{"formula": "orthorhombic HfN2Zr2", "sg": "Immm", "xc": "PBEsol", "electronic density of states near the Fermi level (within about 0.2 eV) [states/eV per atom]": 0.473, "Hill shear modulus [GPa]": 108.4, "VRH Young's modulus [GPa]": 275.8, "Drude plasma energy ħω_p averaged over directions [eV]": 4.154, "mean ρ_0 × λ over crystal directions [10⁻¹⁶ Ω m²]": 14.45, "VRH Poisson's ratio": 0.272}